Calculated properties

1. KNiSnO₄ (No. 5): r2SCAN+U density 4.61 g/cm³, energy relative to the most stable decomposition products 24 meV/atom
2. K₂MgSi (No. 63): r2SCAN density 1.57 g/cm³, crystal binding energy relative to isolated atoms 2.04 eV per atom
3. Ge₃As₄O₁₂ (No. 146): PBE density 2.40 g/cm³, energy relative to the most stable decomposition products 12 meV/atom, crystal binding energy relative to isolated atoms 4.56 eV per atom
4. TlNbF6 (R-3), no spin: r2SCAN+U density 4.43 g/cm³